First-principles data

hexagonal Lu (P6₃/mmc) by r²SCAN+rVV10 => D(E) averaged from about 0.4 eV below to about 0.4 eV above EF 1.448 states/eV per atom
Al₂SeS, 2D slab, bilayer, one layer rotated by 180°, Se directly above S by PBE+D3(BJ) => binding energy per unit area between the two layers 0.191 J m⁻²
InGaSe₂, 2D slab, bilayer, one layer rotated by 180°, Se directly above In by PBE+D3(BJ) => binding energy per unit area between the two layers 0.291 J m⁻²
orthorhombic Sc₂TaNbO₈ (Pmmm), periodic 1/1 multilayer by SevenNet-0 (machine-learned potential) => incompressibility 178 GPa
monoclinic YScIn₂N₄ (Cm) by SCAN (remark: doubtful: it includes the strain energy of another functional's geometry) => ΔHf -0.99 eV atom⁻¹
MoTe₂, 2D slab, bilayer, one layer rotated by 180°, Te directly above Mo by HSE06 => calculated lowest direct bandgap 1.582 eV
trigonal TiSeS (P3̄m1), periodic 2/2 multilayer by rev-vdW-DF2 (remark: doubtful) => D(E) averaged from about 0.4 eV below to about 0.4 eV above EF 0.288 states/eV per atom
monoclinic CsLuSeS (P2₁/m), periodic 2/2 multilayer by PBEsol => hole effective mass (harmonic mean over directions) 0.435 mₑ
AlAs by LDA => incompressibility 74 GPa; vs lab value: bulk modulus 77 GPa (zincblende)
GaS, 2D slab by PET-OMat-S (machine-learned potential) (remark: doubtful: it includes the strain energy of another functional's geometry) => ΔHf -0.65 eV atom⁻¹
tetragonal Zn₄TeSeS₂ (P4̄m2), periodic 1/1 multilayer by PBE => volume per atom 23.2 A^3/atom
InTe, 2D slab, 180°-twisted bilayer, Te-on-Te stacking by RPBE+D3(BJ) => calculated lowest direct bandgap 1.329 eV
orthorhombic Cd₂Hg₂SeSTe₂ (Pmm2), periodic 1/1 multilayer by Stillinger-Weber (force field) => volume per atom 29.9 A^3/atom
ZrNBr, 2D slab, bilayer, one layer rotated by 180°, Br directly above N by r²SCAN+rVV10 => ionization potential (IP) 6.51 eV
Sc2SeTe2, sheet, two layers, parallel, Te over Se by HSE03 => calculated lowest direct bandgap 1.663 eV
GaSe, 2D slab, 2L, θ = 180°, Se-over-hollow registry by rVV10 => ionization potential (IP) 5.57 eV